{"compound": "Hf3N2", "space_group": "R-3c, rhombohedral", "method": "r²SCAN", "energy of formation [eV per atom]": -1.55}
{"compound": "YIn(AsO4)2", "space_group": "I-4m2, tetragonal", "method": "r²SCAN", "energy of formation [eV per atom]": -2.08}
{"compound": "Rb2CuFe(CN)6", "space_group": "I4/mmm, tetragonal", "method": "r²SCAN", "energy of formation [eV per atom]": -0.06}
{"compound": "PuZn3P3", "space_group": "Cmcm, orthorhombic", "method": "r²SCAN", "energy of formation [eV per atom]": -0.68}
{"compound": "NaSn2SbBr8", "space_group": "P2/m, monoclinic", "method": "r2SCAN+rVV10", "energy of formation [eV per atom]": -0.90}
{"compound": "La2MgPtO6", "space_group": "R-3", "method": "r²SCAN", "energy of formation [eV per atom]": -2.74}
{"compound": "AcFePuO6", "space_group": "P312, trigonal", "method": "r2SCAN+U", "energy of formation [eV per atom]": -2.68}
{"compound": "Ca4Rh", "space_group": "Pm-3m", "method": "r²SCAN", "energy of formation [eV per atom]": -0.20}
{"compound": "Ca4MgTe5", "space_group": "R-3m, rhombohedral", "method": "r2SCAN+rVV10", "energy of formation [eV per atom]": -1.73}
{"compound": "Ba2CuPtO6", "space_group": "P-3m1, trigonal", "method": "r2SCAN+U", "energy of formation [eV per atom]": -1.68}
{"compound": "GdYS3", "space_group": "Pnma, orthorhombic", "method": "r²SCAN", "energy of formation [eV per atom]": -2.38}
{"compound": "WRh2Zn2", "space_group": "Cmmm", "method": "r²SCAN", "energy of formation [eV per atom]": -0.25}
{"compound": "SrMgSnBr6", "space_group": "P42nm, tetragonal", "method": "r2SCAN+rVV10", "energy of formation [eV per atom]": -1.58}
{"compound": "BiRhTiO6", "space_group": "P312", "method": "r²SCAN", "energy of formation [eV per atom]": -1.73}
{"compound": "CaIn4Sn", "space_group": "Cmcm, orthorhombic", "method": "r²SCAN", "energy of formation [eV per atom]": -0.24}
{"compound": "Cs3Pm2BiS6", "space_group": "C2/m, monoclinic", "method": "r2SCAN+rVV10", "energy of formation [eV per atom]": -1.75}